According to DFT (LDA), monoclinic Mn₂CAs₂O₂ (space group C2/m, No. 12) has a net spin moment of 0.00 μ_B/atom. At the DFT-r2SCAN level, tetragonal Ni₃Cu (space group I4/mmm, No. 139) shows a net spin moment of 0.43 μ_B/atom. At the WC level, cubic VCu₃ (space group Pm3̄m, No. 221) shows a net spin moment of 0.74 μ_B/atom. According to DFT (LDA), calcite-type FeBO3 (space group R-3c) (-1% uniaxial strain along [0001]) has a net spin moment of 0.00 μ_B/atom. According to DFT-HSE06, monoclinic TaCr₂MnO₈ (space group Cm, No. 8) has a net spin moment of 0.67 μ_B/atom. According to DFT-PBEsol, V3Te2Se2 (space group C2/m) (spins ferromagnetic) has a net spin moment of 0.23 μ_B/atom. At the DFT-r2SCAN level, rhombohedral Fe₃Co₂Ga₃ (space group R3m, No. 160) (pressurized to 3 GPa) shows a net spin moment of 1.13 μ_B/atom. At the DFT-PBEsol level, tetragonal TaTiCoIn (space group P4mm, No. 99) shows a net spin moment of 0.18 μ_B/atom. According to DFT-HSE06, monoclinic RuInO₄ (space group P2₁/c, No. 14) (+1.5% (001) biaxial strain) has a net spin moment of 0.50 μ_B/atom. At the DFT-PBEsol level, rhombohedral CoPd₅ (space group R32, No. 155) (-2% (0001) biaxial strain) shows a net spin moment of 0.65 μ_B/atom. According to DFT-r2SCAN, cubic CmPt₂ (space group Fd3̄m, No. 227) (pressurized to 12 GPa) has a net spin moment of 2.34 μ_B/atom. At the r2SCANh level, rhombohedral MnAlBSnO₆ (space group R3, No. 146) shows a net spin moment of 0.50 μ_B/atom. According to HSE03, orthorhombic FePtNi₃ (space group Imm2, No. 44) (keeping the FeCoNi₃ lattice) has a net spin moment of 1.14 μ_B/atom. At the vdW-DF-C09 level, stannite CuMn₂InSe₄ (uniaxial strain ∥ [110]: +1%, transverse dimensions constant) shows a net spin moment of 0.00 μ_B/atom. At the DFT-PBEsol level, tetragonal YTi₂BiO₆ (space group I4mm, No. 107) shows a net spin moment of 0.17 μ_B/atom. According to DFT-PBEsol, BaOsFeO6 (space group P-31m) (remark: doubtful) has a net spin moment of 0.30 μ_B/atom. According to vdW-DF-cx, tetragonal CoCu₃Pt₄ (space group P4/mmm, No. 123) has a net spin moment of 0.33 μ_B/atom. At the DFT-r2SCAN level, orthorhombic CoPt₂Cu₃ (space group Pmmm, No. 47) shows a net spin moment of 0.43 μ_B/atom. At the optPBE-vdW level, NiCo6Ag (space group P4/mmm) (at 3 GPa) shows a net spin moment of 1.32 μ_B/atom. At the DFT-PBEsol level, rhombohedral Sc₃Fe₂Ru₆Ni (space group R3̄m, No. 166) (keeping the Sc₃Fe₂Co₆Ni lattice) shows a net spin moment of 0.24 μ_B/atom. At the DFT-PBEsol level, orthorhombic CrCo₂Zn₃ (space group Cmmm, No. 65) shows a net spin moment of 0.80 μ_B/atom. According to r2SCANh, monoclinic Cu₂NiO₂ (space group C2/c, No. 15) (AFM ↑↑↓↓) has a net spin moment of 0.00 μ_B/atom. According to HISS, orthorhombic PtCo₄Ni₃ (space group Pmm2, No. 25) (remark: doubtful: the cells may be in different spin or electronic states, so their differences needn't come from the stated change) has a net spin moment of 1.35 μ_B/atom. According to r2SCAN+rVV10, cubic MnCoAl₄O₈ (space group F4̄3m, No. 216) (remark: not the ground state) has a net spin moment of 0.57 μ_B/atom.